Computed values

formula  symmetry  method  remark  ΔHf [eV per atom]  expt.
Mn2La2N3Cl3  P-6m2  RPBE  doubtful: it includes the strain energy of another functional's geometry  -0.9  -
erbium aluminum nitride Er3AlN  Pm-3m  MS2  doubtful: it includes the strain energy of another functional's geometry  -1.2  -
gallium aluminum arsenide Ga5AlAs6  R3  GGA-PBE  -  -0.4  -
gallium indium zirconium nitride GaInZr2N4  Cmmm  GGA-PBEsol  -  -0.8  -
HfTiN  Cmmm  r2SCAN meta-GGA  doubtful: it includes the strain energy of another functional's geometry  -1.4  -
Pb2TiSnO6  P4/mmm  revPBE  doubtful: it includes the strain energy of another functional's geometry  -1.6  -
indium gold sulfide InAuS  Cmme  GGA-PBE  doubtful  -0.1  -
zinc blende cadmium(II) telluride  -  DFT-LDA  -  -0.3  formation enthalpy = -24 kcal/mol (300 K)
scandium gallium aluminum oxide Sc2GaAlO6  Cm  GGA-PBE  -  -2.8  -
ordered Sn0.5Ge0.5Se  Pmn21  r2SCAN meta-GGA  doubtful: it includes the strain energy of another functional's geometry  -0.3  -
CrVPt2Cd2 intermetallic  R3m  PET-OMat-S (machine-learned potential)  not the ground state  0.2  -
Na2TaBiO6  P4/mmm  revPBE  doubtful: it includes the strain energy of another functional's geometry  -1.6  -